{"formula": "Ba2CoSn intermetallic", "sg": "R3m", "xc": "GGA-PBEsol", "softest optical mode frequency at q = 0 (negative if unstable) [1/cm]": 54.49}
{"formula": "InGaSeTe", "sg": "P3m1", "xc": "HSE06+D3", "remark": "without LO-TO splitting", "highest Γ-point phonon frequency [1/cm]": 258}